Computed values

compound & symmetry & method & remark & energy of mixing from CaOCl and CaSCl in the C2/m structure [meV/atom] \\
\hline
Ca$_2$SOCl$_2$ & C2, No. 5 & r2SCAN+D3(BJ) & doubtful: the cell and its end members may not have kept one structure & -41.84 \\